* Bi$_{2}$ScKO$_{6}$ [#146]: TM enthalpy of formation -1.84 eV/atom
* C$_{12}$H$_{4}$F$_{4}$At$_{2}$O$_{2}$ [#2]: r2SCAN+D4 (remark: doubtful: it includes the strain energy of another functional's geometry) enthalpy of formation -0.39 eV/atom
* V$_{3}$SeS [#63]: r2SCAN+D3(BJ) enthalpy of formation -0.74 eV/atom
* Ti$_{5}$Co$_{6}$Nb [#65]: SevenNet-l3i5 (machine-learned potential) enthalpy of formation -0.37 eV/atom
* NiTi$_{2}$Si$_{2}$ [#127]: SevenNet-0 (machine-learned potential) enthalpy of formation -0.85 eV/atom
* GaSc$_{2}$YN$_{4}$ [#8]: HSE06 (remark: doubtful: it includes the strain energy of another functional's geometry) enthalpy of formation -1.48 eV/atom
* C$_{16}$H$_{8}$O$_{3}$ [#19]: r2SCAN+rVV10 enthalpy of formation -0.09 eV/atom
* Mg6Zr3Sc5 [Amm2], Amm2 order with 62% unlike pairs: PBEsol enthalpy of formation -0.05 eV/atom
* TaK$_{2}$Br$_{6}$ [#225]: SevenNet-l3i5 (machine-learned potential) enthalpy of formation -1.40 eV/atom
* Ni$_{7}$Rh [#225]: PBEsol enthalpy of formation 0.03 eV/atom
* ZrTaCa$_{2}$O$_{6}$ [#146]: WC (remark: doubtful: it includes the strain energy of another functional's geometry) enthalpy of formation -3.12 eV/atom
* V$_{2}$Zr$_{2}$C$_{3}$N [#166]: HSE06 (remark: doubtful: it includes the strain energy of another functional's geometry) enthalpy of formation -0.76 eV/atom
* SnH$_{2}$F$_{2}$ [#15]: HSE06+D3(BJ) (remark: doubtful: it includes the strain energy of another functional's geometry) enthalpy of formation -1.19 eV/atom
* TiZr$_{2}$S$_{4}$Se$_{2}$ [#8]: rev-vdW-DF2 enthalpy of formation -1.51 eV/atom
* Al$_{4}$AuNi$_{2}$ [#166]: r2SCAN+rVV10 enthalpy of formation -0.36 eV/atom
* Sn$_{2}$PdLa [#63]: PET-OMAD-S (machine-learned potential) enthalpy of formation -0.83 eV/atom